MnFe5GeGa [Amm2]; LDA; calculated band gap: 0.00 eV